DFT results

Task: estimate the ωB97X-D3(BJ) result for gaseous CdO (name: cadmium monoxide) (remark: the neutral has a lower form).
Answer: Cd–O distance 2.064 angstrom